Calculated properties

At the r2SCANh level, orthorhombic Cl5 N1 Na2 O1 Ru1 (space group Pmn21) shows a cell volume per atom of 22 Å3/atom.
At the DFT (PBEsol) level, PdAsS (space group P213) (wavelength: 633, thickness: 10) shows a chroma C* of 8, a fraction of incident solar radiation absorbed by a flat surface of 49 %, a daylight transmission through a film of thickness 10 nm of 34 % and a width of the spectral range with hyperbolic behavior of 0.00 eV.
According to Boltzmann equation in PET-MAD, on a structure that the potential relaxed and DFT didn't, Li2Se2 (space group P63/mmc) (temperature: 300, grain: 50) has a mode-averaged relative phonon linewidth ⟨Γ/ω⟩ (MLFF + BTE, 300 K) of 14.2 %.
According to r2SCAN+D4, orthorhombic As1 H1 O2 (space group Pca21) has a cell volume per atom of 14 Å3/atom.
At the r2SCAN+rVV10 level, monoclinic As1 Pd2 Se3 (space group P21) shows a cell volume per atom of 20 Å3/atom.
According to r2SCAN meta-GGA, tetragonal Ca1 Cu2 Y5 Zn2 (space group P4/mmm) has a cell volume per atom of 25 Å3/atom.
At the r2SCAN, from the optical spectrum level, hexagonal Li2 Sb1 (space group P-62c) shows a plasma frequency of the Drude term of 2.85 eV.
According to Boltzmann equation in r2SCAN, CaBiO2Br (space group Cmcm) (temperature: 300) has an average lattice thermal conductivity at room temperature (r2SCAN) of 2.93 W/(m·K), a lattice thermal conductivity along the least conductive direction at room temperature (BTE, r2SCAN) of 0.91 W/(m·K), a κL,max/κL,min at room temperature (r2SCAN, BTE) of 5.03, an average phonon broadening relative to mode frequency at room temperature from the BTE with the r2SCAN functional of 2.6 % and a fractional contribution of intermode tunnelling to κph at room temperature from the phonon Boltzmann equation in r2SCAN of 6 %.
According to r2SCAN meta-GGA, tetragonal Cd1 Na2 O2 (space group I4/mmm) has an electronic part of the relative permittivity at the r²SCAN level of 3.59.
According to DFT (PBEsol), Ba6Pb2Bi (space group I4mm) has a ΔEf of -0.6 eV per atom.
At the r2SCAN meta-GGA level, tetragonal Au2 Lu1 Pd1 (space group P4/mmm) shows a cell volume per atom of 18 Å3/atom.
According to rev-vdW-DF2, NbMo2ReTe8 (space group Pmm2) has a cell volume per atom of 26 Å3/atom.
At the r2SCAN meta-GGA level, monoclinic Bi1 Li1 O2 (space group P2/c) shows a conduction-band effective mass of 0.44 m₀.
At the r2SCAN meta-GGA level, LiNi4Sn4Ge (space group P3m1) shows a ρ_calc of 7.66 g/cc, an E_compound − E_competing phases of 41 meV atom⁻¹, a cohesive energy of 3.91 eV per atom and a D(EF) of 0.37 per eV per atom.
At the r2SCAN+rVV10 level, Rb2ScInF6 (space group Fm-3m) shows a cell volume per atom of 19 Å3/atom.
At the DFT (PBEsol) level, tetragonal Al2 Ga2 K1 (space group I4/mmm) shows a resistivity of a square wire of width 8 nm at room temperature of 26.1 uOhm cm.